{"formula": "amorphous SiO2 with 4.1 Si-CH3 per nm²", "case": "etch step (*O)3Si(CH3) + HCl(g) → (*O)2SiCl(CH3) + *OH (HCl breaking the Si-O back bond), at the Si that starts bonded to O at 1.61, O at 1.64, O at 1.66 and C at 1.84 Å, whose 1.66 Å bond breaks, 1.45 nm² cell", "xc": "r2SCAN+rVV10", "remark": "one patch of a glass that a learned potential made; one site of one small amorphous model", "highest occupied level of the slab (before the step, relative to vacuum) [eV]": -7.25, "lowest unoccupied level of the slab (before the step, relative to vacuum) [eV]": -1.11, "change in the cell's outward dipole (at the transition state, from the surface before the step) [e Å]": -0.30}
{"formula": "a-Si3N4 with 4.3 NH2/nm² and 4.3 NH/nm²", "case": "inhibitor layer of trimethoxy(phenyl)silane (bound by SiPh(OMe)3 + H* → SiC8H11O2* + CH4O), 0.9 molecules per nm² in a 1.16 nm² surface cell", "xc": "r2SCAN+rVV10", "remark": "one patch of a glass that a learned potential made; the slab has a lower form; this layer may not form", "highest occupied level of the slab (relative to vacuum) [eV]": -4.60, "lowest unoccupied level of the slab (relative to vacuum) [eV]": -1.29}
{"formula": "Si(111) with a single hydrogen atom chemisorbed on each first-layer silicon atom", "case": "etch step (*Si)SiHCl2 → *SiCl + SiHCl(g) (SiHCl leaving), 1.15 nm² slab model", "xc": "r2SCAN+rVV10", "remark": "its k-points omit Γ, so the gap may be too wide", "highest occupied level of the slab (before the step, relative to vacuum) [eV]": -5.32, "lowest unoccupied level of the slab (before the step, relative to vacuum) [eV]": -3.88, "highest occupied level of the slab (after the step, with any gaseous product gone, relative to vacuum) [eV]": -5.25, "lowest unoccupied level of the slab (after the step, with any gaseous product gone, relative to vacuum) [eV]": -3.83}
{"formula": "a-HfO2 with a surface OH coverage of 6.7 per nm²", "case": "inhibitor layer of methanethiol (bound by MeSH + OH* → CH3S* + H2O), 0.8 molecules per nm² in a 1.19 nm² surface cell", "xc": "r2SCAN+rVV10", "remark": "one patch of a glass that a learned potential made", "highest occupied level of the slab (relative to vacuum) [eV]": -5.84, "lowest unoccupied level of the slab (relative to vacuum) [eV]": -1.53}
{"formula": "a-TiO2 with a surface OH coverage of 4.1 per nm²", "case": "inhibitor layer of trimethoxy(propyl)silane (bound by Si(nPr)(OMe)3 + H* → SiC5H13O2* + CH4O), 0.7 molecules per nm² in a 1.46 nm² surface cell", "xc": "r2SCAN+rVV10", "remark": "one patch of a glass that a learned potential made; sensitive to the site", "highest occupied level of the slab (relative to vacuum) [eV]": -7.19, "lowest unoccupied level of the slab (relative to vacuum) [eV]": -4.13}
{"formula": "a-Al2O3 with a surface OH coverage of 7.2 per nm²", "case": "full inhibitor layer of benzenethiol (bound by PhSH + OH* → C6H5S* + H2O), 2.7 molecules per nm² in a 1.11 nm² surface cell", "xc": "r2SCAN+rVV10", "remark": "one patch of a glass that a learned potential made; the full layer is unfavourable at 200 °C and 100 Pa; the slab has a lower form", "highest occupied level of the slab (relative to vacuum) [eV]": -5.45, "lowest unoccupied level of the slab (relative to vacuum) [eV]": -2.49}
{"formula": "wurtzite ZnO(10-10) slab with 8.9 hydrogen atoms adsorbed per square nanometer of its initially bare face", "case": "A = 1.34 nm² per surface cell", "xc": "r2SCAN+rVV10", "highest occupied level of the slab (relative to vacuum) [eV]": -6.48, "lowest unoccupied level of the slab (relative to vacuum) [eV]": -5.07}
{"formula": "Si0.5Ge0.5(100)-(2×1), with one H on each dimer atom", "case": "etch step H2O2(g) → H2O (near the surface, with no covalent bond to it) + O (on the site's neighbour Si and a further Ge), with the surface's Si-Ge parted (the first reaction of H2O2 near the Si-Si back bond of (*Ge)(*GeH)(*Si)SiH), at a site with one Si that starts bonded to Si at 2.36, Si at 2.36, Si at 2.39 and Ge at 2.41 Å, 1.22 nm² cell", "xc": "r2SCAN+rVV10", "remark": "its k-points omit Γ, so the gap may be too wide; one random arrangement of the alloy", "highest occupied level of the slab (before the step, relative to vacuum) [eV]": -5.06, "lowest unoccupied level of the slab (before the step, relative to vacuum) [eV]": -3.37}